First-principles data

| Compound | Space group | Case | Method | Remark | IP [eV] |
|---|---|---|---|---|---|
| Ta2O5 | Cmmm | (010) surface, 19.7 Å film | GGA-PBE | - | 5.6 |
| Ga4P2AsSb | R3m | (11-20) surface, 10.2 Å film | PBE+D3 | - | 4.8 |
| C | Fd-3m | (110) surface, 7.5 Å film, hydrogen-capped | GGA-PBE | - | 3.2 |
| BiSc3Se2Te4 | - | sheet | DFT-LDA | doubtful | 6.0 |
| (11$\bar{2}$0)-oriented Al$_{2}$InN$_{2}$As surface | P3m1, trigonal | 5.2 Å thick film | r²SCAN+D3(BJ) | - | 5.0 |
| 2H-WSSe | - | 2D slab, layer number N = 1 | revTPSS | doubtful | 5.1 |
| (001)-oriented rock-salt CaSe surface | - | 14.7 Å thick film | r2SCAN meta-GGA | - | 5.0 |
| (11$\bar{2}$0)-oriented Al$_{4}$PAs$_{2}$Sb surface | P3m1, trigonal | 4.1 Å thick film | PBE0@PBE | - | 6.3 |
| GaTlSeTe | P3m1, trigonal | 2D slab, layer number N = 1 | r²SCAN+rVV10 | doubtful | 5.3 |
| r-BN | R3m, rhombohedral | 2D slab, number of layers: 3 | HSE06 hybrid DFT | doubtful | 6.4 |
| Mo$_{2}$SSe$_{3}$ | P2/m, monoclinic | 2D slab, layer number N = 1 | DFT-LDA | doubtful | 5.9 |
| (010)-oriented AlInCu$_{2}$O$_{4}$ surface | C2/m, monoclinic | 7.6 Å thick film | GGA-PBEsol | - | 4.6 |
| PbSe | Cmcm | sheet, 2 layers | PBE0@PBE | - | 5.1 |
| PbSn4Se5 | I4/mmm | (100) surface, 4.2 Å film | DFT-LDA | - | 4.9 |
| (100)-oriented GaAlAs$_{2}$ surface | P$\bar{4}$m2, tetragonal | 14.3 Å thick film | GGA-PBE | - | 5.1 |
| (0001)-oriented β-Ge$_{3}$N$_{4}$ surface | - | 4.7 Å thick film | HSE06@PBE | - | 6.9 |